Calculated properties

ZrNb₃ [P2/m]; MACE-MPA-0 (machine-learned potential); Voigt–Reuss–Hill shear modulus 21.21 GPa; Young's modulus (Voigt–Reuss–Hill average) 60.48 GPa; isotropic Poisson ratio (VRH) 0.426; longitudinal acoustic velocity (polycrystalline average) 4.551 km/s; vt (polycrystal) 1.636 km/s; θD^el 206.0 K [experiment: Nb0.75Zr0.25 (alloy, Im-3m): Young's modulus = 84.8 GPa (polycrystal, 300 K, 0.25 mm wire); Nb0.75Zr0.25 (alloy, bcc, Im-3m): Debye temperature = 246 K (calorimetric)]
Fe₃Pt₃PdNi₅ [Pm]; PET-OMat-S (machine-learned potential); Voigt–Reuss–Hill shear modulus 82.18 GPa; Young's modulus (Voigt–Reuss–Hill average) 208.4 GPa; isotropic Poisson ratio (VRH) 0.268; longitudinal acoustic velocity (polycrystalline average) 4.567 km/s; vt (polycrystal) 2.571 km/s; θD^el 363.8 K
ScGaSi2O7 [C2]; MACE-MPA-0 (machine-learned potential); Voigt–Reuss–Hill shear modulus 67.87 GPa; Young's modulus (Voigt–Reuss–Hill average) 177.3 GPa; isotropic Poisson ratio (VRH) 0.306; longitudinal acoustic velocity (polycrystalline average) 7.984 km/s; vt (polycrystal) 4.221 km/s; θD^el 627.7 K
S [P3₁21]; DFT (r2SCAN); Voigt–Reuss–Hill shear modulus 6.81 GPa; Young's modulus (Voigt–Reuss–Hill average) 17.36 GPa; elastic stiffness c11 9.16 GPa; elastic stiffness c12 3.60 GPa; elastic stiffness c13 6.63 GPa [experiment: S (Fddd): Young's modulus = 19.5 GPa; S (orthorhombic, Fddd): shear modulus = 5.3 GPa (single crystal, 298 K, isotropic average)]
AlInGa2O6 [R3]; MACE-MPA-0+D3(BJ) (machine-learned potential); Voigt–Reuss–Hill shear modulus 87.40 GPa; Young's modulus (Voigt–Reuss–Hill average) 228.4 GPa; elastic stiffness c11 347.8 GPa; elastic stiffness c12 159.9 GPa; elastic stiffness c13 118.3 GPa; elastic stiffness c33 297.3 GPa
ordered In₀.₅Al₀.₅Bi [P3m1]; SevenNet-l3i5 (machine-learned potential); Voigt–Reuss–Hill shear modulus 8.69 GPa; Young's modulus (Voigt–Reuss–Hill average) 23.94 GPa; elastic stiffness c11 44.86 GPa; elastic stiffness c12 29.66 GPa; elastic stiffness c13 24.28 GPa; elastic stiffness c33 48.48 GPa
InAs [P6₃mc], lattice fixed to that of InSb; PBE+D3(BJ) (remark: doubtful); Voigt–Reuss–Hill shear modulus 19.70 GPa; Young's modulus (Voigt–Reuss–Hill average) 42.26 GPa; elastic stiffness c11 44.37 GPa; elastic stiffness c12 5.90 GPa; elastic stiffness c13 -0.68 GPa; elastic stiffness c33 50.37 GPa [experiment: unstrained InAs (F-43m): shear modulus = 28 GPa, Young's modulus = 74 GPa]
YIn₄N₅ [Immm]; PET-OMAD-S (machine-learned potential); Voigt–Reuss–Hill shear modulus 91.70 GPa; Young's modulus (Voigt–Reuss–Hill average) 230.7 GPa
InGa3N4 [Cm]; DFT (PBEsol); Voigt–Reuss–Hill shear modulus 86.99 GPa; Young's modulus (Voigt–Reuss–Hill average) 223.1 GPa; isotropic Poisson ratio (VRH) 0.282; HV (empirical estimate) 13.14 GPa; longitudinal acoustic velocity (polycrystalline average) 6.697 km/s
cubic RbGeBr₃; DFT-LDA; Voigt–Reuss–Hill shear modulus 15.04 GPa; Young's modulus (Voigt–Reuss–Hill average) 38.48 GPa; elastic stiffness c11 66.24 GPa; elastic stiffness c12 10.45 GPa; elastic stiffness c44 9.69 GPa
ordered In₀.₂₅Ga₀.₇₅S [P3m1]; PBE+D3(BJ); Voigt–Reuss–Hill shear modulus 19.85 GPa; Young's modulus (Voigt–Reuss–Hill average) 49.77 GPa; elastic stiffness c11 98.81 GPa; elastic stiffness c12 28.33 GPa; elastic stiffness c13 11.19 GPa
ScInGa₂O₆ [R3]; MACE-MPA-0 (machine-learned potential); Voigt–Reuss–Hill shear modulus 70.41 GPa; Young's modulus (Voigt–Reuss–Hill average) 184.1 GPa; elastic stiffness c11 291.7 GPa; elastic stiffness c12 142.6 GPa; elastic stiffness c13 92.34 GPa; elastic stiffness c33 223.9 GPa